{"formula": "Au₂Ga₂Te₃Se", "sg": "C2", "case": "biaxial ε∥ = -3.6%, (001) plane", "xc": "SevenNet-l3i5 (machine-learned potential)", "elastic strain energy [meV atom⁻¹]": 11.74, "mean in-plane stress σ∥ (positive = tensile) [GPa]": -1.756}
{"formula": "InAlP₂", "sg": "P4̄m2", "case": "biaxial ε∥ = +1%, (001) plane", "xc": "r2SCAN", "elastic strain energy [meV atom⁻¹]": 1.608, "mean in-plane stress σ∥ (positive = tensile) [GPa]": 1.124}